[DFT-r2SCAN] triclinic Ca2P2O7·2H2O: ΔEf = -2.31 eV/atom
[r²SCAN+rVV10] Rb2SnBr4 [Cmmm]: ΔEf = -1.47 eV/atom
[DFT-r2SCAN] Ba2Cu3ScO6 [P4/mmm]: ΔEf = -2.06 eV/atom
[DFT-r2SCAN] LiBa2Cu3Sb4 [P-4m2]: ΔEf = -0.65 eV/atom
[r²SCAN+rVV10] LiTl2EuCl6 [P21/c]: ΔEf = -1.86 eV/atom
[DFT-r2SCAN] Ca2Pt4Zn3In [P-4m2]: ΔEf = -0.76 eV/atom
[DFT-r2SCAN] Ca2AgZn4Al3 [P-4m2]: ΔEf = -0.25 eV/atom
[DFT-r2SCAN] KCdPO4 [Cmcm]: ΔEf = -2.18 eV/atom
[DFT-r2SCAN] Na3CaPu2S6 [C2/m]: ΔEf = -1.92 eV/atom
[DFT-r2SCAN] Ag5Au2Ga2 [C2/m]: ΔEf = -0.03 eV/atom
[DFT-r2SCAN] La4Zn2In [R-3m]: ΔEf = -0.30 eV/atom
[DFT-r2SCAN] V2Ir5Pt [Amm2]: ΔEf = -0.52 eV/atom
[r²SCAN+rVV10] indium monotelluride [R3m]: ΔEf = -0.44 eV/atom; vs observed: InTe (I4/mcm): formation enthalpy = -17.2 kcal/mol (298 K)
[DFT-r2SCAN] Cu2AuGaS4 [I-42m]: ΔEf = -0.38 eV/atom
[r²SCAN+rVV10] Hg3USe2F6 [C2/m]: ΔEf = -2.18 eV/atom
[DFT-r2SCAN] Ca5Pt2Sn [I4/mcm]: ΔEf = -0.87 eV/atom